Simulation summary

At the r²SCAN+D3(BJ) level, Se substituting for Br in PtBr2I2 (C2/m) (1 in 10) shows a cell spin magnetic moment of 1 Bohr magnetons and a largest local spin magnetic moment μ_spin of 0.584 Bohr magnetons.
At the rVV10+U level, a neutral native Cl interstitial in cesium manganese bismuth chloride (CsMnBiCl6) (P312) (simulation box of 27 atoms) shows a cell spin magnetic moment of 14 Bohr magnetons and a largest local spin magnetic moment μ_spin of 4.599 Bohr magnetons.
At the PBEsol+D3(BJ) level, Si substituting for O in wurtzite beryllium oxide (P6_3mc) (site fraction 1/24) shows a cell spin magnetic moment of 2 Bohr magnetons and a largest local spin magnetic moment μ_spin of 0.324 Bohr magnetons.
According to r²SCAN+rVV10, Pd substituting for Ga in wurtzite gallium arsenide (P6_3mc) (site fraction 1/18) (remark: doubtful) has a cell spin magnetic moment of 1.022 Bohr magnetons.
At the r²SCAN+D3(BJ)-ATM level, Se substituting for Cl in potassium yttrium chloride (K3YCl6) (R-3) (site fraction 1/24) shows a cell spin magnetic moment of 1 Bohr magnetons and a largest local spin magnetic moment μ_spin of 0.694 Bohr magnetons.
At the vdW-DF-cx level, Pd substituting for Al in aluminum nitride (F-43m) (site fraction 1/27) shows a cell spin magnetic moment of 3 Bohr magnetons and a largest local spin magnetic moment μ_spin of 1.171 Bohr magnetons.
According to PBEsol, Zn substituting for Ge in magnesium cobalt germanide (Mg2Co2Ge) (C2/m) (site fraction 1/6) (remark: doubtful) has a cell spin magnetic moment of 0.000 Bohr magnetons and a largest local spin magnetic moment μ_spin of 0.000 Bohr magnetons.
At the r²SCAN+D3(BJ) level, a neutral missing Sn atom in copper zinc tin oxide (Cu2ZnSnO4) (C2/m) (simulation box of 32 atoms) shows a cell spin magnetic moment of 4 Bohr magnetons and a largest local spin magnetic moment μ_spin of 0.372 Bohr magnetons.
At the PBEsol level, a neutral missing Al atom (site 1 of 2) in gallium aluminum arsenide (Ga4Al3As7) (C2) (simulation box of 28 atoms) (remark: doubtful: the moment doesn't fit the electron count, so bands are partly filled on this k-mesh) shows a cell spin magnetic moment of 0.510 Bohr magnetons and a largest local spin magnetic moment μ_spin of 0.058 Bohr magnetons.
According to r2SCAN, La substituting for Sr in Sr2CuSi2O7 (P-421m) (1 in 8) has a cell spin magnetic moment of 3 Bohr magnetons and a largest local spin magnetic moment μ_spin of 0.594 Bohr magnetons.
At the r²SCAN+rVV10 level, neutral interstitial N in intermetallic Mg14MnGa (P-6m2) (simulation box of 48 atoms) (remark: doubtful) shows a cell spin magnetic moment of 12.28 Bohr magnetons.
According to PBEsol, Nb substituting for W in K3HWOS4 (Pmn2_1) (site fraction 1/4) (remark: doubtful: the smearing may have much effect on the result) has a cell spin magnetic moment of 0.941 Bohr magnetons and a largest local spin magnetic moment μ_spin of 0.166 Bohr magnetons.
At the PBEsol level, Fe substituting for Ni in wolframite-type nickel molybdate (site fraction 1/4) (remark: not the ground state) shows a cell spin magnetic moment of 10 Bohr magnetons and a largest local spin magnetic moment μ_spin of 3.580 Bohr magnetons.
According to vdW-DF-C09, a neutral missing S atom in BaZnS2O8 (P-3) (simulation box of 36 atoms) has a cell spin magnetic moment of 6 Bohr magnetons and a largest local spin magnetic moment μ_spin of 1.399 Bohr magnetons.
At the r2SCAN level, Zr substituting for Sc in NaScP2S6 (Fdd2) (site fraction 1/4) shows a cell spin magnetic moment of 1 Bohr magnetons and a largest local spin magnetic moment μ_spin of 0.502 Bohr magnetons.
According to rMS-RPBEl, S substituting for Br in Tl5F3Br2 (C2/m) (25% S substitution) (remark: doubtful) has a cell spin magnetic moment of 1 Bohr magnetons and a largest local spin magnetic moment μ_spin of 0.256 Bohr magnetons.
According to LDA, a neutral H vacancy (site 1 of 2) in Y2H2ClI3 (P3m1) (32-atom cell) has a cell spin magnetic moment of 0.997 Bohr magnetons and a largest local spin magnetic moment μ_spin of 0.115 Bohr magnetons.
According to LDA, Ge substituting for Al in magnesium aluminate spinel (Fd-3m) (site fraction 1/16) has a cell spin magnetic moment of 0.922 Bohr magnetons and a largest local spin magnetic moment μ_spin of 0.299 Bohr magnetons.
According to r2SCAN, neutral interstitial H in strontium calcium copper fluoride (SrCaCu2F8) (I-4) (simulation box of 24 atoms) has a cell spin magnetic moment of 3 Bohr magnetons and a largest local spin magnetic moment μ_spin of 0.758 Bohr magnetons.
At the PBEsol level, a neutral missing As atom (next to 2 B and 2 Ga) in InGa4BAs6 (P-4m2) (simulation box of 24 atoms) (remark: doubtful: the cell isn't fully relaxed) shows a cell spin magnetic moment of 0.000 Bohr magnetons and a largest local spin magnetic moment μ_spin of 0.000 Bohr magnetons.
At the HSE06 level, Mn substituting for Sc in uranium scandium sulfide (UScS3) (Cmcm) (site fraction 1/6) shows a cell spin magnetic moment of 21.49 Bohr magnetons and a largest local spin magnetic moment μ_spin of 4.220 Bohr magnetons.
According to LDA, Cl substituting for O (next to 2 Ge and 1 Ti) in TiGeO4 (Pmc2_1) (site fraction 1/16) (remark: doubtful: the moment doesn't fit the electron count, so bands are partly filled on this k-mesh) has a cell spin magnetic moment of 0.661 Bohr magnetons and a largest local spin magnetic moment μ_spin of 0.168 Bohr magnetons.
According to LDA, Sn substituting for Ta in tantalum pentoxide (Cmmm) (25% Sn substitution) (remark: doubtful) has a cell spin magnetic moment of 0.337 Bohr magnetons and a largest local spin magnetic moment μ_spin of 0.035 Bohr magnetons.
According to r2SCAN, a neutral missing In atom (site 1 of 6) in In6NPAs4 (Pm) (simulation box of 24 atoms) (remark: doubtful: the moment doesn't fit the electron count, so bands are partly filled on this k-mesh) has a cell spin magnetic moment of 0.778 Bohr magnetons and a largest local spin magnetic moment μ_spin of 0.266 Bohr magnetons.